{"compound": "Pt1 Rh1 Si2 Sr2", "space_group": "P-4m2, tetragonal", "method": "DFT-PBEsol", "density of states N(E) averaged over approximately EF ± 0.2 eV [states/eV per atom]": 0.382}
{"compound": "Cu1 La3 Pb1 S7", "space_group": "P63, hexagonal", "method": "DFT (LDA)", "hole effective mass (harmonic mean over directions) [m₀]": 1.083}
{"compound": "Pt3 Ta2", "space_group": "Cmcm, orthorhombic", "method": "DFT-PBEsol", "volume per atom [A^3/atom]": 15.9}
{"compound": "C3H3BrN2O3", "space_group": "P21/m, monoclinic", "method": "SCAN+rVV10", "electron effective mass [m₀]": 4.65}
{"compound": "Mo2RhCo5", "space_group": "Amm2", "method": "hybrid DFT (HSE06)", "remark": "doubtful: it includes the strain energy of another functional's geometry", "formation energy per atom [eV/atom]": 0.15}
{"compound": "oxygen (O)", "space_group": "P42/mnm, tetragonal", "system": "at 8 GPa", "method": "rev-vdW-DF2", "maximum spin magnetic moment on a single atom [μB]": 0.787}
{"compound": "Ba1 Ga2 Hg1 Zn1", "space_group": "Imm2, orthorhombic", "method": "hybrid DFT (HSE06)", "density of states N(E) averaged over approximately EF ± 0.2 eV [states/eV per atom]": 0.360, "Hill shear modulus [GPa]": 28.71, "E_VRH [GPa]": 71.28, "Poisson's ratio (Voigt–Reuss–Hill average)": 0.241, "polycrystalline longitudinal sound velocity [km s⁻¹]": 3.351, "vt (polycrystal) [km s⁻¹]": 1.957}
{"compound": "Cu1 Fe2 Pd9", "space_group": "P4/mmm, tetragonal", "method": "EAM (force field)", "C44 [GPa]": 80.82, "Poisson's ratio (Voigt–Reuss–Hill average)": 0.367, "polycrystalline longitudinal sound velocity [km s⁻¹]": 4.873, "vt (polycrystal) [km s⁻¹]": 2.235, "Debye temperature derived from elastic moduli [K]": 310.7}